Within PBEsol, ordered Mg0.2Cd0.4Hg0.4Te [Imm2] (remark: without LO-TO splitting) is found to have a highest Γ-point phonon frequency of 262 cm^-1.
IrMoSr [P4/nmm] was studied in r2SCAN, where its ρ(300 K) equals 33 μΩ cm.